HSE06 predicts that a substitutional O atom in orthorhombic black P has a (0/-1) charge transition level below the CBM of 0.46 eV.
r²SCAN with HSE06 band edges gives a Be interstitial in RbZnBe3F9 (rubidium zinc beryllium fluoride) [P-6c2, hexagonal] (remark: further charges may be stable) a (+1/0) charge transition level below the CBM of 0.09 eV.
DD-RSH-CAM predicts that an O monovacancy in Ga4TiO8 (gallium titanium oxide) [C2/m, monoclinic] (Wyckoff 4i, at 0.17 0 0.22 in direct coordinates) (remark: further charges may be stable) has a (+2/+1) charge transition level below the CBM of 1.27 eV.
r²SCAN with HSE06 band edges gives C on O's site in Na3SbO3 [I-43m] a (0/-1) charge transition level below the CBM of 0.89 eV.
r²SCAN with HSE06 band edges gives Hf on Ba's site in Ba2HfTiO6 [P4mm] (remark: further charges may be stable) a (+2/+1) charge transition level below the CBM of 0.43 eV.
HSE06 predicts that a substitutional Y impurity at the Sn site adjacent to a substitutional F impurity at the O site in α-SnO (remark: F_O–Y_Sn(+2) has rearranged away from the named sites; F_O–Y_Sn(0) has rearranged away from the named sites) has a (+2/0) charge transition level below the CBM of 0.34 eV.
HSE06 predicts that a substitutional B impurity at the Si site in zinc-blende Ge0.5Si0.5 has a (0/-1) charge transition level below the CBM of 1.07 eV.
r²SCAN with HSE06 band edges gives a substitutional Zr impurity at the La site in orthorhombic LaInO3 [Pnma, orthorhombic] (remark: further charges may be stable) a (+1/-1) charge transition level below the CBM of 0.04 eV.
r²SCAN with HSE06 band edges gives a substitutional O impurity at the N site in La2GaN3 (lanthanum gallium nitride) [C2/c, monoclinic] (Wyckoff position 8f (0.17, 0.32, 0.37)) a (+1/-1) charge transition level below the CBM of 0.13 eV.
r²SCAN with HSE06 band edges predicts that interstitial H in Na2PdP2O7 [C2/c] has a (0/-1) charge transition level below the CBM of 1.07 eV.
r²SCAN with HSE06 band edges predicts that a Ti interstitial in Ca3Ti2O7 (calcium titanium oxide) [Cmc21, orthorhombic] (remark: further charges may be stable) has a (+4/+3) charge transition level below the CBM of 0.08 eV.
r²SCAN with HSE06 band edges predicts that Ti on the Bi site in alpha-Bi2Ti4O11 (remark: further charges may be stable) has a (+1/0) charge transition level below the CBM of 0.58 eV.
r²SCAN with HSE06 band edges predicts that an O monovacancy in GaNbO4 (gallium niobium oxide) [C2/m, monoclinic] (Wyckoff 4i, at 0.14 0 0.02 in direct coordinates) has a (0/-1) charge transition level below the CBM of 0.94 eV, a (-1/-2) charge transition level above the VBM of 4.87 eV and a (-1/-2) charge transition level below the CBM of 0.25 eV.
r²SCAN with HSE06 band edges gives O vacancy in SrLaMgTaO6 [Pc] (site 2a at 0.0 0.48 0.79) a (-1/-2) charge transition level below the CBM of 0.13 eV.
r²SCAN with HSE06 band edges predicts that a Bi interstitial in CaBi2O4 (calcium bismuth oxide) [C2/m, monoclinic] (remark: further charges may be stable) has a (+3/-1) charge transition level below the CBM of 0.35 eV and a (-2/-3) charge transition level below the CBM of 0.13 eV.
r²SCAN with HSE06 band edges predicts that Ge on the Ga site in alpha-Ga4GeO8 (Wyckoff 4i, at 0.46 0 0.28 in direct coordinates) has a (+1/-1) charge transition level below the CBM of 0.34 eV.
r²SCAN with HSE06 band edges predicts that Cu at an interstitial site in WO3 (tungsten oxide) [P-421m, tetragonal] (remark: The perfect crystal gains by a distortion that a defect or a carrier set off in another calculation, so it is probably unstable at 0 K, and these numbers are for the undistorted form) has a (+2/+1) charge transition level below the CBM of 0.42 eV and a (+1/0) charge transition level above the VBM of 2.47 eV.
r²SCAN with HSE06 band edges gives a substitutional F impurity at the O site in AgZnVO4 (silver zinc vanadium oxide) [I-4, tetragonal] a (+1/0) charge transition level below the CBM of 1.05 eV and a (0/-1) charge transition level below the CBM of 0.13 eV.
HSE06 predicts that C vacancy in C11H16Cl3N5Pd [P-1] has a (-1/-2) charge transition level below the CBM of 0.20 eV.
r²SCAN+rVV10 with HSE06 band edges predicts that a substitutional vanadium impurity at the Sb site in kermesite (Sb2OS2) (Wyckoff 2i, at 0.04 0.67 0.13 in direct coordinates) (remark: further charges may be stable) has a (+2/0) charge transition level below the CBM of 0.70 eV.
r²SCAN with HSE06 band edges predicts that a substitutional Nb impurity at the Ti site in TiSn9O20 (titanium tin oxide) [C2/m, monoclinic] (remark: further charges may be stable; Its formation energy is below zero at every Fermi level, so either the crystal takes up this defect in bulk, or a competing phase that would limit it isn't listed) has a (+1/0) charge transition level below the CBM of 0.45 eV.
DD-RSH-CAM predicts that an O monovacancy in hexagonal ZnTiO3 (remark: further charges may be stable) has a (0/-1) charge transition level below the CBM of 1.46 eV.
r²SCAN with HSE06 band edges gives a substitutional Ti impurity at the Al site in alpha-spodumene (LiAlSi2O6) a (-1/-3) charge transition level below the CBM of 0.49 eV.
HSE06 predicts that F on O's site in scheelite-type BaMoO4 [I41/a] has a (0/-1) charge transition level below the CBM of 0.41 eV.
r²SCAN with HSE06 band edges gives Ta on the Tb site in TbTaO4 (terbium tantalum oxide) [C2/c, monoclinic] (remark: further charges may be stable; 4f levels left out) a (0/-1) charge transition level below the CBM of 0.46 eV.
r²SCAN with HSE06 band edges predicts that a substitutional C impurity at the O site in γ-Bi2WO6 (Wyckoff position 4a (0.23, 0.27, 0.85)) has a (+4/+3) charge transition level below the CBM of 1.19 eV.
HSE06 gives a Ge monovacancy in ordered Ge0.4375Si0.5625 [Pm, monoclinic] (Wyckoff position 1a (0.63, 0, 0.63)) (remark: further charges may be stable) a (-1/-2) charge transition level below the CBM of 0.22 eV.
r²SCAN+rVV10 with HSE06 band edges predicts that La on the K site in KLaS2 (potassium lanthanum sulfide) [R-3m, rhombohedral] (remark: further charges may be stable) has a (+1/0) charge transition level below the CBM of 0.18 eV.
DD-RSH-CAM predicts that an O monovacancy in Mg4Sb2O9 [P-3c1, trigonal] (Wyck. 6f, x/a = 0.29, y/b = 0, z/c = 0.25) has a (0/-1) charge transition level below the CBM of 0.56 eV.
r²SCAN with HSE06 band edges predicts that Hf on Ba's site in BaHf(BO3)2 [R-3c] has a (-3/-4) charge transition level below the CBM of 0.38 eV.
r²SCAN with HSE06 band edges predicts that interstitial N in beta-Ge3N4 [P63/m] (remark: further charges may be stable) has a (-1/-3) charge transition level below the CBM of 0.69 eV.
r²SCAN with HSE06 band edges gives a substitutional Pm impurity at the Ca site in dolomite CaMg(CO3)2 [R-3, rhombohedral] (remark: 4f levels left out) a (-1/-2) charge transition level below the CBM of 0.50 eV.